| compound | space group | functional | result |
|---|---|---|---|
| Ba2LaRhO6 | C2/m, monoclinic | r2SCAN | mean atomic volume 16 Å³ per atom |
| VAlB4 | Immm, orthorhombic | r2SCAN | L* 71; CIELAB a* (+ red, − green) 5; b* 2; CIELAB chroma 6 |
| VMoMn4 | C2, monoclinic | r2SCAN | Mn–Mn nearest-neighbor distance 2.34 Å; minimum V–Mn interatomic distance 2.72 Å; minimum Mo–Mn interatomic distance 2.78 Å |
| HfNi14Ga | P4/mmm, tetragonal | r2SCAN | Bader volume averaged over Hf sites 11.6 Å3; Bader volume averaged over Ni sites 11.2 Å3; Bader volume averaged over Ga sites 11.3 Å3 |
| Ba2AgAu | Amm2, orthorhombic | r2SCAN | real part of the dielectric function at 633 nm -3.6; imaginary permittivity ε″ at 633 nm 7.7 |
| Ge2ON2 | Imm2, orthorhombic | r2SCAN | electron effective mass along a 0.28 m_0; electron effective mass along c 0.38 m_0; electron effective mass along [010] 0.38 m_0 |
| FeAl2Br8 | C2/m, monoclinic | r²SCAN+U+rVV10 | minimum Al–Br interatomic distance 2.26 Å; minimum Fe–Br interatomic distance 2.64 Å |
| NbMnGe | I4/mmm, tetragonal | r2SCAN | calculated energy band gap 0.0 eV |
| SrPtZnSi2 | I-4m2, tetragonal | r2SCAN | platinum 5d occupation number per atom 9.1; centre of gravity of the occupied Pt 5d states with respect to the Fermi energy -3.74 eV; zinc 3d occupation number per atom 9.9; centre of gravity of the occupied Zn 3d states with respect to the Fermi energy -7.71 eV; silicon 3p occupation number per atom 3.4; centre of gravity of the occupied Si 3p states with respect to the Fermi energy -3.31 eV |
| TaVGaC | P-6m2, hexagonal | r2SCAN | gallium 4p occupation number per atom 2.2; centre of gravity of the occupied Ga 4p states with respect to the Fermi energy -3.44 eV; carbon 2p occupation number per atom 3.3; centre of gravity of the occupied C 2p states with respect to the Fermi energy -4.91 eV |
| RbK2SnSb3 | Cm, monoclinic | r²SCAN+rVV10 | absorption cross section per unit volume of a small sphere in water from 400 to 700 nm 8.6 μm²/μm³; absorption cross section per unit volume of a small sphere in water from 700 to 1350 nm 1.5 μm²/μm³ |
| Mg2MnGa3 | Cmcm, orthorhombic | r2SCAN | N_3d(E_F) of Mn in states/(eV·Mn atom) 0.69; N_4s(E_F) of Ga in states/(eV·Ga atom) 0.061; N_4p(E_F) of Ga in states/(eV·Ga atom) 0.24 |